DFT results

Crystal & Case & Functional & Remark & Preferred charge state for a Fermi level at the valence band top of amorphous InGaZnO4 [e] & Equilibrium defect charge in the n-type limit, EF = EC of amorphous InGaZnO4 [e] \\
\hline
In on Si's site near the interface of amorphous SiO2 on amorphous InGaZnO4 (model 2) & 0.3 Å into the amorphous SiO2 from interface 1, at a site bonded to 4 O & HSE & one site in one model; shallow levels aren't counted; includes a wider rearrangement of the stack & 1 & -1 \\